Cd4SeTe2S (space group Pm, monoclinic) by DFT-PBEsol -> bulk modulus B0 47 GPa
Ta2Co2Al (space group P4/mbm), (100) surface, 6.8 Å film by DFT-PBEsol -> density of electronic states g(E) within roughly 0.2 eV on either side of the Fermi level 0.825 states/eV per atom
MgPb3S2Se2 (space group R3m), (11-20) surface, 4.1 Å film by HISS+SOC -> CBM depth below vacuum 3.1 eV
YSc2S3 (space group P-3m1), (10-10) surface, 9.6 Å film by DFT (LDA) -> density of electronic states g(E) within roughly 0.2 eV on either side of the Fermi level 0.661 states/eV per atom